transition-state theory on rev-vdW-DF2//r2SCAN+rVV10 gives the reaction [C4H9S]* + Ru(chd)(CO)3 → [C4H9S]Ru(chd)(CO)2* + CO (Ru(chd)(CO)3 = tricarbonyl(1,3-cyclohexadiene)ruthenium) at a full inhibitor layer of butanethiol (bound by BuSH → C4H9S* + ½ H2; 6.1 per nm²) on clean (111) surface of copper (1.48 nm² supercell, gas pressure 10 Pa) (remark: not checked against measurements; from a constrained structure, not a true saddle; with estimated vibrations) a lg(k/s⁻¹) for the reaction starting from the adsorbed state, 250 °C of -59.6. transition-state theory on optB88-vdW//r2SCAN+rVV10 predicts that MoCl5 adsorbed on a full inhibitor layer of (dimethylamino)trimethylsilane (bound by SiMe3(NMe2) + H* → SiC3H9* + C2H7N; 2.7 per nm²), less one molecule per cell, on amorphous MoO3 with 4.1 OH per nm² (a model of molybdenum's native oxide) (1.46 nm² cell, gas at 10 Pa) (remark: not checked against measurements; one patch of a glass that a learned potential made; with estimated vibrations) has a log10 of the equilibrium fractional coverage of the molecular (non-dissociated) precursor state at 400 °C, ignoring its reactions of -4.2. optB88-vdW//r2SCAN+rVV10 predicts that the reaction [C5H14NSi]* + Al(iBu)3 → iBu* + [C5H14NSi]Al(iBu)2* (Al(iBu)3 = triisobutylaluminium) at a full inhibitor layer of (dimethylamino)trimethylsilane (bound by SiMe3(NMe2) → SiC5H14N* + ½ H2; 2.0 per nm²) on clean (110) surface of tungsten (supercell area of 1.48 nm²) (remark: not checked against measurements) has an ETS relative to the separated reactants of 1.80 eV, an energy barrier with respect to the adsorbed state of 2.85 eV and an energy change of reaction from isolated reactants to adsorbed products of 0.55 eV. rev-vdW-DF2//r2SCAN+rVV10 gives the reaction CoCp(CO)2 → Co(CO)2* + C5H5* (CoCp(CO)2 = dicarbonyl(cyclopentadienyl)cobalt) at a full inhibitor layer of (dimethylamino)trimethylsilane (bound by SiMe3(NMe2) → SiC5H14N* + ½ H2; 2.0 per nm²) on clean (0001) surface of cobalt (supercell area of 1.47 nm²) (remark: not checked against measurements; other bonds change too; the inhibitors move aside, over an unknown barrier) an energy change of reaction from isolated reactants to adsorbed products of -0.87 eV. r2SCAN+rVV10 gives the reaction O-H* + Mo(MeCp)(CO)2(NO) → O-Mo(CO)2(NO)* + MeCpH (Mo(MeCp)(CO)2(NO) = dicarbonyl(methylcyclopentadienyl)(nitrosyl)molybdenum) at a full inhibitor layer of acetic acid (bound by AcOH + OH* → C2H3O2* + H2O; 3.4 per nm²) on non-crystalline SiO2 with 4.1 surface OH groups per square nanometer (supercell area of 1.45 nm²) (remark: not checked against measurements; one patch of a glass that a learned potential made; the slab has a lower form) an ETS relative to the separated reactants of 1.69 eV, an energy barrier with respect to the adsorbed state of 2.43 eV, a TS energy on the inhibited surface relative to that on the uninhibited surface, each at its best site of 1.07 eV, an energy change of reaction from isolated reactants to adsorbed products of 0.26 eV and an overall reaction energy, separated reactants to separated products of 0.95 eV. transition-state theory on optB88-vdW//r2SCAN+rVV10 gives the reaction Ru(dmbd)(CO)3 → C9H9O3Ru* + H* (by C-H scission, on the surface's metal atoms; Ru(dmbd)(CO)3 = tricarbonyl(2,3-dimethylbutadiene)ruthenium) on uncovered cubic TaN(100) in a distorted form (1.54 nm² supercell, gas pressure 10 Pa) (remark: r2SCAN+rVV10 missed its lab check on sticking probabilities; a structure isn't fully relaxed; its electronic state is in doubt; other bonds change too; the ideal slab's distortion is peculiar to this cell; with estimated vibrations) a log10 of the backward rate constant (s⁻¹) at 250 °C of 4.6 and a log10 of the reactive sticking probability at 250 °C of 0.0. transition-state theory on optB88-vdW//r2SCAN+rVV10 predicts that the reaction N-H* + MoO2Cl2 → N-MoO2Cl* + HCl at a full inhibitor layer of aniline (bound by aniline + NH2* → C6H6N* + NH3; 3.8 per nm²), less one molecule per cell, on aminated m-HfO2(001) (3.8 μ-NH2 and 3.8 μ-OH per nm²) (1.06 nm² supercell, gas pressure 10 Pa) (remark: not checked against measurements; an unconfirmed saddle; the slab has a lower form; with estimated vibrations) has a log10 of the site-normalised net rate (s⁻¹) at 250 °C, parallel reactions not considered of 3.1, a log10 of the site-normalised net rate (s⁻¹) at 400 °C, parallel reactions not considered of 2.1 and a log10 of the site-normalised net rate (s⁻¹) at 550 °C, parallel reactions not considered of 1.5. transition-state theory on r2SCAN+rVV10 gives the reaction [C4H9S]* + Hf(MeCp)2Me2 → Me* + [C4H9S]Hf(MeCp)2Me (Hf(MeCp)2Me2 = dimethylbis(methylcyclopentadienyl)hafnium) at a full inhibitor layer of butanethiol (bound by BuSH → C4H9S* + ½ H2; 5.7 per nm²), less one molecule per cell, on clean (0001) surface of ruthenium (1.57 nm² supercell, gas pressure 10 Pa) (remark: not checked against measurements; from a constrained structure, not a true saddle; with estimated vibrations) a log10 of the first-order pre-exponential factor for reaction of the adsorbed species in s⁻¹ at 250 °C of 11.8 and a lg(k/s⁻¹) for the reaction starting from the adsorbed state, 250 °C of -29.0.